First-principles data

[harmonic transition-state theory on r²SCAN+rVV10//rev-vdW-DF2] scission of surface-bound Al(CH₃)Cl₂ into surface-bound AlCl₂ and CH₃ on Ru(0001) (remark: the same calculation in rev-vdW-DF2 missed its lab check on barriers; a bond is so stretched that an adsorbate may be little more than its pieces; no saddle, as the path falls straight to the products): log10(k_f/s⁻¹) at 200 °C = 10.1, log10(k_f/s⁻¹) at 300 °C = 10.2, log10(k_f/s⁻¹) at 400 °C = 10.4
[harmonic transition-state theory on RPBE//rev-vdW-DF2] the reaction Mo(Cp)* → Mo* + (Cp)* on Mo(110) precovered with 10.7 O per nm², 1.12 nm² cell (remark: the layer has a lower arrangement that the search missed; the saddle has no imaginary mode on a rigid slab; the layer rearranges into a higher form than its reference, and a lower one may exist; DFT didn't follow the whole path): log10(k_f/s⁻¹) at 200 °C = -24.4, log10(k_f/s⁻¹) at 300 °C = -18.0, log10(k_f/s⁻¹) at 400 °C = -13.6